Computed values

Compound & Space group & System & Functional & Remark & Result & experiment \\
\hline
MoSTe & Cm & sheet, 1 layer & HSE06@PBE & - & calculated band gap 1.84 eV & - \\
(110)-oriented B2 rubidium iodide surface & - & 9.2-Å-thick slab & PBEsol+D3 & - & ionization potential 4.71 eV & RbI (Fm-3m): ionisation energy 7.3 eV (photoemission threshold) \\
(11$\bar{2}$0)-oriented TaNbC$_{2}$ surface & #187 & 7.4-Å-thick slab & r2SCAN & - & density of states within about 0.2 eV of the Fermi level 0.448 states/eV per atom & - \\
RuNiAl$_{2}$ & #99 & - & rSCAN & - & density of states within about 0.4 eV of the Fermi level 0.415 states/eV per atom & - \\
moly disulfide & - & nanosheet & HSE06@PBE & - & ionization potential 6.13 eV & - \\
Sn$_{2}$Ge$_{2}$Se$_{3}$S$_{5}$ & - & nanosheet & PBE & doubtful & electron affinity 5.59 eV & - \\
Cd2ZnS2Se & Imm2 & (100) surface, 6.1 Å film & PBEsol+D3(BJ) & - & electron affinity 4.04 eV & - \\
Mo$_{2}$Se$_{3}$Te & #156 & substitutional In on the Mo site (next to 3 Se and 3 Te), 1 out of 8 & r2SCAN+D3(BJ) & - & lattice constant a 3.393 Å; lattice constant c 13.34 Å; mean distance from the doped site to its 6 nearest neighbours 2.802 Å; change in volume per atom 2.596 % & - \\